DFT results

DD-r2SCANH with spin-orbit coupling predicts that monoclinic Fe2SeS3 (space group P2_1) has a calculated band gap of 1.20 eV. r2SCAN+D4 gives rhombohedral P4O6F6 (space group R3) a calculated band gap of 5.44 eV. HSE gives rhombohedral K3Ag3Sb2 (space group R-3m) a calculated band gap of 1.74 eV. r²SCAN gives tetragonal ScNbH4 (space group P4/mmm) a calculated band gap of 0.00 eV. r2SCAN+U+rVV10 predicts that monoclinic MnMoTeBr3 (space group Pm) has a calculated band gap of 2.05 eV. HSE gives trigonal Rb2ReF6 (space group P-3m1) a calculated band gap of 4.13 eV. HSE gives Cs3TaS4 (space group I-43m) a calculated band gap of 3.68 eV. HSEsol predicts that K3CuS2 (space group Ibam) has a calculated band gap of 2.96 eV.